- Bi2Te2Se, sheet, +1.6% biaxial strain in its plane: PBEsol+D3(BJ) hole effective mass (harmonic mean over directions) 0.570 m_0